First-principles data

crystal & symmetry & theory & result \\
\hline
rubidium magnesium tin bromide (Rb3Mg2SnBr9) & P-3m1 & r2SCAN+rVV10 & hole effective mass mh* in the (001) plane 1.1 m0; hole effective mass along c 11 m0 \\
tantalum palladium arsenide (TaPd5As) & P4/mmm & DFT-r2SCAN & interband imaginary permittivity ε″ at 0.5 eV 60; interband imaginary permittivity ε″ at 0.75 eV 37; interband imaginary permittivity ε″ at 1 eV 25; interband imaginary permittivity ε″ at 1.25 eV 25; interband imaginary permittivity ε″ at 1.5 eV 26; interband imaginary permittivity ε″ at 2 eV 33 \\
C15H10BrNO2 & Cc & r2SCAN+rVV10 & E_f -0.1 eV/atom \\
thallium magnesium uranium sulfide (Tl2Mg2US6) & C2/m & r2SCAN+rVV10 & zz component of the Tl electric-field-gradient tensor in its principal axis system -8.43 ×10²¹ V/m²; asymmetry parameter of the electric field gradient at Tl 0.13; zz component of the Mg electric-field-gradient tensor in its principal axis system 0.111 ×10²¹ V/m²; asymmetry parameter of the electric field gradient at Mg 0.08; absolute value of eQV_zz/h at the magnesium nucleus 0.534 MHz; highest Mg NQR frequency 0.160 MHz \\